Task: estimate the r²SCAN+rVV10 result for Sc₄RhCo₂Cd intermetallic (R-3m, no. 166).
Answer: net moment 0.17 μB per atom

Q: What does PBEsol+SOC give for Sc₄TaNbCo₆ intermetallic (I4/mmm, no. 139)?
A: The net moment is 0.31 μB per atom.

Task: estimate the PBEsol result for Fe2Pt (P-3m1) (at 20 GPa).
Answer: net moment 1.96 μB per atom

Task: estimate the WC result for RhCoAl₂ intermetallic (Pm-3m, no. 221).
Answer: net moment 0.04 μB per atom

Q: What does HSE06 give for MnFeCo₃Ni₃ intermetallic (Cmmm, no. 65)?
A: The net moment is 1.86 μB per atom.

Task: estimate the HSE06 result for Fe₂Co₅Ni₅ intermetallic (C2/m, no. 12) (+0.5% biaxial strain in the (010) plane).
Answer: net moment 1.65 μB per atom

Q: What does HSE06+D3(BJ) give for Hf₂VSe₄Te₂ (P3m1, no. 156) (on the lattice of Mo2VSe4Te2)?
A: The net moment is 0.13 μB per atom.

Task: estimate the MGGAC result for Co₂P₂O₇ (P2₁/c, no. 14).
Answer: net moment 0.55 μB per atom

Q: What does PBEsol+U give for ScCr2AlO6 (R3)?
A: The net moment is 0.60 μB per atom.

Task: estimate the r2SCAN result for the hafnium zirconium chromium carbide HfZr₂CrC₄ (P1, no. 1) (Cm order).
Answer: net moment 0.24 μB per atom

Task: estimate the PBEsol result for Co₂PtPd intermetallic (P4/mmm, no. 123) (spins ferromagnetic).
Answer: net moment 1.11 μB per atom

Q: What does r2SCAN give for C₂₆H₁₂Br₄FeO₂S₁₂ (C2/c, no. 15) (-2% biaxial strain in the (001) plane)?
A: The net moment is 0.09 μB per atom.

Q: What does EV93 give for FeCoIn (P63/mmc)?
A: The net moment is 1.25 μB per atom.

Task: estimate the PBEsol+D3(BJ) result for C₃₀H₁₅IN₉ (P1, no. 1).
Answer: net moment 0.01 μB per atom

Task: estimate the PBEsol result for HfFe2B2 (I4/mmm) (+0.75% biaxial strain in the (001) plane).
Answer: net moment 0.00 μB per atom

Task: estimate the r2SCAN result for ZrMoNi2Ge4 (P4mm).
Answer: net moment 0.11 μB per atom